{"compound": "ScRu2Si", "space_group": "Fm-3m, cubic", "method": "r²SCAN", "formation energy from the elements [eV atom⁻¹]": -0.7}
{"compound": "zinc(II) nitrate", "space_group": "R-3, rhombohedral", "method": "r2SCAN+rVV10", "shear elastic modulus [GPa]": 16, "elastic modulus (E) [GPa]": 42}